Calculated properties

1. cubic PbZrO3 (Pm-3m), started as Pmmm: DFT (PBEsol) formation energy -2.5 eV/atom
2. Ga2InAs3 (Imm2): r2SCAN meta-GGA formation energy -0.4 eV/atom